DFT results

| compound | symmetry | case | method | result |
|---|---|---|---|---|
| Cl$_{5}$FGd$_{3}$ | Cm | - | the learned potential PET-OMATPES, at its own relaxed structure and not DFT's | MLIP-optimized volume 26.64 Å³/atom; formation energy (MLIP relaxation, no DFT) -2.523 eV atom⁻¹; distance to the convex hull for the structure optimised solely with a machine-learnt potential 78 meV per atom |
| BaSrF4 | P21/c | - | DFT-r2SCAN | formation energy from the elements -4.14 eV atom⁻¹ |
| AgF$_{5}$Fe$_{2}$O | Pmma | - | the learned potential PET-OMATPES, at its own relaxed structure and not DFT's | equilibrium volume predicted by a machine-learned interatomic potential 12.66 Å³/atom; MLIP formation energy (MLIP-relaxed structures) -2.052 eV atom⁻¹; MLIP energy above competing phases (MLIP-relaxed structures) 38 meV per atom |
| Ti2RuH2 | I4/mmm | - | DFT-r2SCAN | compression modulus 187 GPa |
| cubic SrF2 | Fm-3m | - | PBEsol ΔSCF estimate | estimated depth of the Ce³⁺ 5d level below the conduction band edge 0.87 eV |
| H$_{4}$LuNaO$_{8}$Si$_{2}$ | C2 | - | r2SCAN+rVV10 | ρ 4.41 g/cm3; energy above the convex hull of competing phases 36 meV per atom; cohesive energy 5.33 eV atom⁻¹ |
| hollandite Cr$_{4}$KO$_{8}$ | - | double counting: following, kelvin: 600 | PBEsol+DMFT at 600 K, paramagnetic | energy gap from paramagnetic DMFT 0.0 eV; largest persistent on-site moment along one axis in the paramagnetic DMFT solution 2.2 μB; largest equal-time local moment along one axis in DMFT 2.52 μB |
| Y2Pt3Cu14 | R32 | - | DFT-r2SCAN | ρ 10.31 g/cm3; energy above the convex hull of competing phases 43 meV per atom; cohesive energy 4.49 eV atom⁻¹; electronic DOS g(E$_{F}$) 0.33 per eV per atom |
| F$_{6}$KTa | Fm-3m | - | DFT-HSE06 | theoretical smallest valence-to-conduction band separation at the same k-point 8.84 eV; ρ 2.89 g/cm3 |
| Ba$_{2}$CoO$_{4}$Sr | C2/c | - | r2SCAN+U | atomic volume 17.6 Å³/atom |
| CoF$_{4}$N$_{2}$O$_{2}$ | Cm | - | r2SCAN+U+rVV10 | atomic volume 12.8 Å³/atom |
| NaCuMnSe2 | P21/m | - | DFT-PBE | atomic volume 20.9 Å³/atom |